OS₃Zn₄ (No. 215) | DFT-PBE | ZnS–ZnO mixing energy (F4̄3m endmembers as reference): 68.24 meV/atom